Simulation summary

Compound & Method & Remark & Energy difference between substitutional P and the most stable state of P there [eV] & Excess energy of the P_Ru–V_Ru defect complex over the most favorable P state there [eV] & ΔE$_{int}$ for P (interstitial or interstitialcy, relative to the most stable P state there) [eV] \\
\hline
grain-boundary diffusion of P along the (10$\bar{1}$3)[1$\bar{2}$10] symmetric tilt boundary of hcp Ru & RPBE & the same calculation in r2SCAN missed its lab check & 0.00 & 1.32 & 0.18 \\